Relaxed structures from a DFT study of the reaction Si2Cl6* → 2 SiCl3* on Ni/Si-terminated NiSi(111) precovered with 5.2 Cl per nm²

They can include metastable forms and reference structures, such as a clean host or a free molecule. Learned potentials proposed many of the starting structures, and made any amorphous part.

A slab (Cl6Ni42Si48), relaxed in rev-vdW-DF2 with the first 51 atoms held:
96
Lattice="12.2077 0 0 -3.6401 9.4845 0 0 0 30" pbc="T T F"
Si 10.925 0.632 6
Si 5.643 3.794 6
Si 0.36 6.955 6
Ni 10.224 2.833 6.214
Ni 4.942 5.995 6.214
Ni -0.341 9.156 6.214
Si 5.426 0.475 6.349
Si 0.144 3.637 6.349
Si 7.069 6.798 6.349
Si 1.746 1.488 6.425
Si 8.671 4.65 6.425
Si 3.389 7.811 6.425
Ni 3.874 2.291 6.56
Ni -1.409 5.453 6.56
Ni 5.516 8.614 6.56
Si 8.455 1.331 6.774
Si 3.172 4.492 6.774
Si -2.11 7.654 6.774
Ni 6.365 2.25 7.511
Ni 1.083 5.412 7.511
Ni 8.008 8.573 7.511
Ni -0.119 1.743 7.78
Ni 6.806 4.905 7.78
Ni 1.523 8.066 7.78
Si 9.998 2.662 8.517
Si 4.716 5.824 8.517
Si -0.567 8.985 8.517
Ni 2.372 1.702 8.731
Ni 9.297 4.863 8.731
Ni 4.015 8.025 8.731
Si 6.102 0.357 8.942
Si 4.499 2.505 8.866
Si 0.82 3.518 8.942
Si -0.783 5.667 8.866
Si 7.745 6.68 8.942
Si 6.142 8.828 8.866
Ni 8.229 1.16 9.077
Ni 2.947 4.321 9.077
Ni -2.336 7.483 9.077
Si 0.603 0.2 9.291
Si 7.528 3.361 9.291
Si 2.246 6.522 9.291
Ni 10.721 1.119 10.028
Ni 5.438 4.28 10.028
Ni 0.156 7.441 10.028
Ni 4.236 0.612 10.296
Ni -1.046 3.773 10.296
Ni 5.879 6.934 10.296
Si 2.147 1.531 11.033
Si 9.072 4.692 11.033
Si 3.789 7.854 11.033
Ni 8.371 6.907 11.183
Ni 6.705 0.594 11.287
Ni 1.424 3.73 11.255
Si 8.864 1.376 11.43
Si 5.163 2.403 11.385
Si 3.572 4.526 11.423
Si -0.121 5.55 11.449
Si -1.701 7.678 11.422
Ni 2.041 6.316 11.536
Si 6.817 8.714 11.462
Ni -3.245 9.476 11.543
Ni 7.324 3.215 11.624
Si -0.337 2.21 11.78
Si 6.636 5.412 11.758
Si 1.327 8.532 11.763
Ni 9.741 3.167 12.654
Ni 4.465 6.25 12.732
Ni -0.86 9.421 12.713
Ni 3.301 2.625 12.818
Ni 4.932 8.915 12.821
Ni -2.001 5.801 12.853
Si 8.224 6.73 13.545
Ni 5.753 2.416 13.558
Si 1.267 3.404 13.632
Ni 0.527 5.675 13.627
Si 6.521 0.187 13.653
Ni 7.398 8.902 13.685
Si 0.892 0.325 13.859
Ni 6.519 5.013 13.909
Si 2.56 6.618 13.854
Ni 1.061 8.231 13.934
Si 9.489 1.181 14.011
Ni -0.582 1.96 13.962
Si 7.841 2.95 14.078
Si 4.348 4.242 14.075
Si -1.042 7.402 14.154
Si 4.139 0.995 14.269
Si -1.083 4.204 14.258
Si 5.853 7.298 14.273
Cl 7.605 4.225 15.867
Cl 3.747 4.432 16.085
Cl -1.71 7.544 16.15
Cl 3.771 1.012 16.311
Cl -1.268 4.022 16.33
Cl 5.484 7.48 16.314
